Calculated properties

Calculations on rutile TiO2 with 1 Ti replaced by Gd and 1 interstitial hydrogen in a supercell of 16 formula units (most stable configuration found, fully relaxed cell, P1 symmetry, parent rutile axes a ≤ b, monodomain response at 0 K and fixed strain) with DFT (PBEsol) (remark: the same calculation in r2SCAN+rVV10 missed its lab check; the rutile cell can't hold a distortion that may lower it; seems to include a switch that may be irreversible; the cell is polar, so this may be a frozen ferroelectric's response; undoped rutile TiO2 comes out much too soft) yield a permittivity between fields of ±1 MV/cm (along c) of 323, a polarization induced by 1 MV/cm (along c, in the stiffer sense) of 16.35 μC/cm², an energy density stored at 1 MV/cm (along c, in the stiffer sense) of 7.19 J/cm³, a polarization induced by 1 MV/cm (along c, in the softer sense) of 40.60 μC/cm² and an energy density stored at 1 MV/cm (along c, in the softer sense) of 15.67 J/cm³.

With r²SCAN+rVV10 with PBEsol's Born charges and ε∞, we obtain for perovskite-structured LaLuO3 (epitaxial (110) film at 0% misfit strain, P-1 symmetry, apc ≤ bpc, single-domain state at 0 K, strain held fixed) (remark: not checked against measurements) a permittivity between fields of ±1 MV/cm (normal to the film) of 31.0, a polarization induced by 1 MV/cm (normal to the film) of 2.66 μC/cm² and an energy density stored at 1 MV/cm (normal to the film) of 1.33 J/cm³.